DFT results

Formula, Symmetry, Method, Result
CsEr5S8, "C2/m, monoclinic", r2SCAN+rVV10, distance to the next valence band 0.00 eV
Ca6Pt5Ag, "Cmmm, orthorhombic", r²SCAN, formation energy -0.85 eV per atom
Rb3HPo, "Pm-3m, cubic", r2SCAN+rVV10, nearest neighbours (Rb–H) 2.81 Å; nearest neighbours (Rb–Po) 3.98 Å
FeNi2Pt, "I-4m2, tetragonal", r²SCAN, resistivity times mean free path along worst axis 9.79 ×10⁻¹⁶ Ω m²; spin polarisation of current 69 %